First-principles data

[r²SCAN] TiNiSb [F-43m]: shear modulus = 66 GPa, Young's modulus = 170 GPa
[r2SCAN+rVV10] CsPbLaF6 [P3]: shear modulus = 23 GPa, Young's modulus = 61 GPa
[r²SCAN] Mg3Cd5B4 [P-6m2]: shear modulus = 40 GPa, Young's modulus = 105 GPa
[r²SCAN] RePd7 [Fm-3m]: shear modulus = 76 GPa, Young's modulus = 203 GPa
[PBE] DyPtAuIn [F-43m]: shear modulus = 19.5 GPa, Young's modulus = 55 GPa
[r²SCAN] RbBiF4 [P4/mmm]: shear modulus = 28 GPa, Young's modulus = 74 GPa
[r²SCAN] W2Re3Co3B4 [Pm]: shear modulus = 122.3 GPa, Young's modulus = 329 GPa
[r2SCAN+rVV10] SeO2 [Cccm]: shear modulus = 8 GPa, Young's modulus = 21 GPa
[PBE] MgAu2In [Fm-3m]: shear modulus = 15 GPa, Young's modulus = 41 GPa
[PBE] MoCr2C2 [Pnma]: shear modulus = 179 GPa, Young's modulus = 454 GPa
[r²SCAN] BaAlF5 [P21]: shear modulus = 19 GPa, Young's modulus = 51 GPa
[r²SCAN] Eu3B2N4 [Immm]: shear modulus = 43 GPa, Young's modulus = 108 GPa